Q: What does r²SCAN give for a Ga atom (with a share of the trapped electrons; neighbours O at 1.90, 1.93 and 1.97 Å; nearest metal Ga at 2.50 Å; 1.87 Å from the defect) at an O vacancy holding one H (charge -1; as H on metal; the missing O was bonded to 3 Ga; nearest metals Ga at 1.7 Å, Ga at 1.9 Å, Ga at 2.1 Å, Ga at 3.1 Å and Ga at 3.3 Å) in Ga₂O₃ in the amorphous state (remark: such values missed their lab check; a learned potential made the glass; metals trap two of the electrons; includes a lasting rearrangement of the glass)?
A: The C_Q (e²qQ/h) of ⁷¹Ga is -27.0 MHz and the asymmetry parameter η of the electric field gradient tensor is 0.43.

Q: What does HSE06 on r2SCAN geometries give for a Ga atom (neighbours O at 1.82, 1.87, 1.88, 2.08 and 2.28 Å; nearest metal Zn at 2.90 Å; 2.42 Å from the defect) at interstitial H (charge +1; as a hydroxyl; nearest metals Zn at 2.4 Å, Ga at 2.4 Å, Zn at 2.4 Å, Ga at 2.6 Å and Zn at 3.0 Å) in amorphous Ga-Zn oxide (Ga:Zn = 1:1) (remark: such values missed their lab check; a learned potential made the glass)?
A: The C_Q (e²qQ/h) of ⁷¹Ga is 26.6 MHz and the asymmetry parameter η of the electric field gradient tensor is 0.29.

Q: What does HSE06 on r2SCAN geometries give for a Ga atom (with a share of the trapped electrons; neighbours O at 1.88, 1.99, 2.03 and 2.08 Å; nearest metal In at 2.74 Å; 1.72 Å from the defect) at an O vacancy (charge 0; the missing O was bonded to 1 In and 2 Ga; nearest metals In at 1.6 Å, Ga at 1.7 Å, Ga at 2.4 Å, Ga at 3.2 Å and Ga at 3.7 Å) in amorphous indium gallium oxide with an atomic In:Ga ratio of 1:2 (remark: such values missed their lab check; a learned potential made the glass)?
A: The C_Q (e²qQ/h) of ⁷¹Ga is -14.9 MHz and the asymmetry parameter η of the electric field gradient tensor is 0.68.

Q: What does LAK on r2SCAN geometries give for a Ga atom (bonded to 4 O at 1.84 to 1.90 Å) (the lower in coupling of 2 such) in amorphous indium gallium oxide with an atomic In:Ga ratio of 1:5 (undefected host, quenched structure no. 5) (remark: such values missed their lab check; a learned potential made the glass)?
A: The C_Q (e²qQ/h) of ⁷¹Ga is -17.5 MHz.

Q: What does r²SCAN give for a Ga atom (bonded to 5 O; 3.37 Å from the defect) at an O vacancy with one H 2.2 Å away (charge -1; as H on metal; the missing O was bonded to 1 In, 1 Ga and 2 Zn; the metals nearest to the vacant site are Ga at 1.7 Å, Zn at 1.8 Å, Zn at 2.3 Å, In at 2.4 Å and Zn at 2.9 Å) in amorphous InGaZnO4 (cooled at 3 K/ps) (remark: such values missed their lab check; a learned potential made the glass; metals trap two of the electrons, and in HSE06 such forms are almost never as stable as charge +1)?
A: The C_Q (e²qQ/h) of ⁷¹Ga is -5.2 MHz and the asymmetry parameter η of the electric field gradient tensor is 0.44.

Task: estimate the r²SCAN result for a Ga atom (with a share of the trapped electrons; neighbours O at 1.86, 1.87 and 1.89 Å; nearest metal Ga at 2.62 Å; 1.69 Å from the defect) at an O vacancy (charge 0; the missing O was bonded to 3 Ga and 1 Zn; nearest metals Ga at 1.6 Å, Ga at 1.7 Å, Ga at 2.1 Å, Zn at 2.4 Å and Ga at 3.1 Å) in amorphous gallium zinc oxide with an atomic Ga:Zn ratio of 1:2 (remark: such values missed their lab check; a learned potential made the glass).
Answer: C_Q (e²qQ/h) of ⁷¹Ga 10.1 MHz and asymmetry parameter η of the electric field gradient tensor 0.64

Task: estimate the r²SCAN result for a Ga atom (bonded to 4 O; to 5 O without the defect; 3.63 Å from the defect) at an O vacancy with one H 3.3 Å away (charge -1; as H on metal; the missing O was bonded to 2 Ga and 1 Zn; the metals nearest to the vacant site are In at 1.5 Å, Ga at 1.8 Å, Zn at 2.1 Å, In at 3.2 Å and Ga at 3.3 Å) in amorphous In-Ga-Zn oxide (In:Ga:Zn = 1:2:1) (remark: such values missed their lab check; a learned potential made the glass; metals trap two of the electrons, and in HSE06 such forms are almost never as stable as charge +1).
Answer: C_Q (e²qQ/h) of ⁷¹Ga 15.5 MHz and asymmetry parameter η of the electric field gradient tensor 0.48

Task: estimate the r²SCAN result for a Ga atom (bonded to 4 O; 2.76 Å from the defect) at interstitial H (charge -1; as H on metal; nearest metals Ga at 1.8 Å, In at 1.9 Å, Ga at 2.8 Å, Ga at 3.0 Å and Zn at 3.2 Å) in amorphous In-Ga-Zn oxide (In:Ga:Zn = 1:4:1) (remark: such values missed their lab check; a learned potential made the glass; usually not the lowest form at this charge).
Answer: C_Q (e²qQ/h) of ⁷¹Ga 13.3 MHz and asymmetry parameter η of the electric field gradient tensor 0.82

Task: estimate the r2SCAN with semicore states result for a Ga atom (bonded to 5 O at 1.88 to 2.07 Å) in amorphous gallium zinc oxide with an atomic Ga:Zn ratio of 5:1 (undefected host, quenched structure no. 5) (remark: such values missed their lab check; a learned potential made the glass).
Answer: C_Q (e²qQ/h) of ⁷¹Ga 9.6 MHz

Task: estimate the HSE06 on r2SCAN geometries result for a Ga atom (with a share of the trapped electrons; neighbours O at 1.86, 1.87 and 1.92 Å; nearest metal Ga at 2.43 Å; 1.75 Å from the defect) at an O vacancy (charge 0; the missing O was bonded to 2 Ga and 1 Zn; nearest metals Ga at 1.4 Å, Ga at 1.7 Å, Zn at 2.3 Å, Ga at 3.1 Å and Ga at 3.1 Å) in amorphous gallium zinc oxide with an atomic Ga:Zn ratio of 2:1 (remark: such values missed their lab check; a learned potential made the glass).
Answer: C_Q (e²qQ/h) of ⁷¹Ga 11.9 MHz and asymmetry parameter η of the electric field gradient tensor 0.71

Task: estimate the r²SCAN result for a Ga atom (bonded to 4 O; 3.51 Å from the defect) at interstitial H (charge -1; as a hydroxyl; nearest metals Zn at 2.3 Å, Zn at 2.4 Å, Ga at 2.5 Å, Ga at 2.6 Å and Zn at 2.7 Å) in a-InGaZnO (In:Ga:Zn = 2:3:1) (remark: such values missed their lab check; a learned potential made the glass; metals trap two of the electrons, and in HSE06 such forms are almost never as stable as charge +1).
Answer: C_Q (e²qQ/h) of ⁷¹Ga -15.1 MHz and asymmetry parameter η of the electric field gradient tensor 0.54

Task: estimate the r2SCAN with semicore states result for a Ga atom (bonded to 4 O at 1.81 to 1.86 Å) (the highest in coupling of 3 such) in amorphous indium gallium oxide with an atomic In:Ga ratio of 3:1 (undefected host, quenched structure no. 7) (remark: such values missed their lab check; a learned potential made the glass).
Answer: C_Q (e²qQ/h) of ⁷¹Ga 13.4 MHz

Q: What does LAK on r2SCAN geometries give for a Ga atom (bonded to 4 O; 2.77 Å from the defect) at an O vacancy holding two H (charge +2; as one H on metal and a hydroxyl; the missing O was bonded to 2 In and 2 Ga; nearest metals Ga at 2.0 Å, In at 2.3 Å, Ga at 2.3 Å, In at 3.0 Å and In at 3.3 Å) in amorphous indium gallium oxide with an atomic In:Ga ratio of 1:1 (remark: such values missed their lab check; a learned potential made the glass)?
A: The C_Q (e²qQ/h) of ⁷¹Ga is 23.6 MHz.

Task: estimate the HSE06 on r2SCAN geometries result for a Ga atom (bonded to 4 O; 3.57 Å from the defect) at an O vacancy (charge +2; the missing O was bonded to 4 Zn; nearest metals Zn at 2.0 Å, Zn at 2.2 Å, Zn at 2.6 Å, Zn at 2.9 Å and Zn at 3.3 Å) in amorphous Ga-Zn oxide (Ga:Zn = 1:5) (remark: such values missed their lab check; a learned potential made the glass).
Answer: C_Q (e²qQ/h) of ⁷¹Ga 15.5 MHz